DFT results

At the DFT (r2SCAN) level, Tl₂Te₃O₇ (space group P1̄, No. 2) shows a hole mass m_h at 21 degrees from [11̄0] of 1.4 m_e, a hole effective mass at 10° from the c axis of 2.2 m_e and a hole mass m_h at 16 degrees from [110] of 4.3 m_e. At the r2SCAN+U level, Ni₇UO₂(BO₄)₂(BO₃)₂ (space group Pnnm, No. 58) shows a hole effective mass along the c axis of 5.7 m_e and a hole effective mass along the a axis of 6.5 m_e. At the DFT (r2SCAN) level, Hg3AsO4 (space group P21/c) shows a hole mass m_h at 8 degrees from [101̄] of 0.37 m_e, a hole effective mass along the b axis of 1.3 m_e and a hole mass m_h at 22 degrees from [101] of 1.3 m_e. According to DFT (r2SCAN), Bi2(SO4)3 (space group R-3c) has a m_h* (ab plane) of 1.4 m_e and a hole effective mass along the c axis of 2.1 m_e. According to r2SCAN+U+rVV10, RbMnNpBr₆ (space group P3̄1c, No. 163) has a m_h* (ab plane) of 42 m_e. At the r2SCAN+rVV10 level, Sr₂CaBr₆ (space group P4₂/mnm, No. 136) shows a m_h* (ab plane) of 1.9 m_e and a hole effective mass along the c axis of 2.4 m_e. According to r2SCAN+rVV10, 3R-MoSeS (space group R3m) has a m_h* (ab plane) of 0.74 m_e and a hole effective mass along the c axis of 1.1 m_e. According to r2SCAN+rVV10, K₃AgNp₂S₆ (space group C2/m, No. 12) has a hole band mass in a direction inclined at 6° to [100] of 3.4 m_e, a m_h at 6° to the (001) plane normal of 13 m_e and a hole effective mass along the b axis of 35 m_e. At the DFT (r2SCAN) level, CsBe2P3O10 (space group C2/c) shows a hole effective mass at 9° from the c axis of 26 m_e. At the r2SCAN+U+rVV10 level, RbCuFe₂Cl₈ (space group C2/m, No. 12) shows a hole band mass in a direction inclined at 3° to [100] of 14 m_e, a hole effective mass along the b axis of 39 m_e and a m_h at 3° to the (001) plane normal of 42 m_e. At the r2SCAN+rVV10 level, Rb₂CoCrS₄ (space group Fddd, No. 70) shows a hole effective mass along the a axis of 1.5 m_e, a hole effective mass along the b axis of 17 m_e and a hole effective mass along the c axis of 37 m_e. At the r2SCAN+rVV10 level, C₃₀H₂₆Cu₃N₄O₁₀ (space group P1̄, No. 2) shows a hole mass m_h at 4 degrees from [111] of 3.0 m_e, a hole mass m_h at 13 degrees from [111̄] of 15 m_e and a hole mass m_h at 5 degrees from [11̄0] of 40 m_e. According to r2SCAN+U+rVV10, Fe₂SbCl₈ (space group C2/m, No. 12) has a hole effective mass at 2° from the c axis of 1.4 m_e, a m_h* (2° from a*) of 16 m_e and a hole effective mass along the b axis of 41 m_e. According to r2SCAN+rVV10, Li₂H₄TeO₆ (space group C2/c, No. 15) has a hole mass m_h at 16 degrees from [101̄] of 4.2 m_e, a hole effective mass along the b axis of 4.8 m_e and a hole mass m_h at 12 degrees from [101] of 24 m_e. According to DFT (r2SCAN), Tl₂MgPu₃O₁₂ (space group C2/m, No. 12) has a hole effective mass along the b axis of 2.4 m_e. According to r2SCAN+rVV10, SrPb₂US₆ (space group R3, No. 146) has a m_h* (ab plane) of 2.5 m_e and a hole effective mass along the c axis of 11 m_e. According to r2SCAN+rVV10, Ag₂HgSiTe₂Se₂ (space group Fmm2, No. 42) has a hole effective mass along the a axis of 0.24 m_e, a hole effective mass along the b axis of 1.1 m_e and a hole effective mass along the c axis of 5.2 m_e. At the r2SCAN+U level, potassium manganate (space group Pnma, No. 62) shows a hole effective mass along the b axis of 2.8 m_e, a hole effective mass along the c axis of 6.7 m_e and a hole effective mass along the a axis of 13 m_e. At the r2SCAN+rVV10 level, C₁₁H₁₂Cl₃NO₃ (space group P1̄, No. 2) shows a hole mass m_h at 14 degrees from [101] of 6.9 m_e and a m_h* (18° from a*) of 11 m_e. At the r2SCAN+U level, cobalt pyroarsenate (space group P1, No. 1) shows a hole mass m_h at 9 degrees from [011] of 26 m_e. At the DFT (r2SCAN) level, ascharite (Mg₂[B₂O₄(OH)](OH)) shows a hole effective mass along the b axis of 6.8 m_e and a hole effective mass along the a axis of 24 m_e. According to r2SCAN+rVV10, Rb₂UTe₂Se (space group C2/m, No. 12) has a hole effective mass along the a axis of 3.8 m_e and a hole effective mass along the b axis of 29 m_e. At the r2SCAN+U level, Rb2Co2PaO6 (space group Cm) shows a hole effective mass along the b axis of 1.6 m_e and a hole band mass in a direction inclined at 3° to [100] of 13 m_e. According to r2SCAN+rVV10, C6H7IO3 (space group P21) has a hole effective mass along the b axis of 1.7 m_e, a hole effective mass at 9° from the c axis of 2.5 m_e and a m_h* (9° from a*) of 6.4 m_e.